Computed values

| crystal | space group | theory | remark | formation energy per atom [eV atom⁻¹] |
|---|---|---|---|---|
| trigonal ScYBN₃ | No. 156 | PET-OMat-S (machine-learned potential) | - | -0.6 |
| Rb6AuCuO2 | P-6m2 | MACE-MPA-0 (machine-learned potential) | - | -0.6 |
| orthorhombic K₆Cl₅Br | No. 65 | PBE | doubtful: it includes the strain energy of another functional's geometry | -1.9 |
| trigonal NbTiS₃Se | No. 156 | r2SCAN | doubtful: it includes the strain energy of another functional's geometry | -1.2 |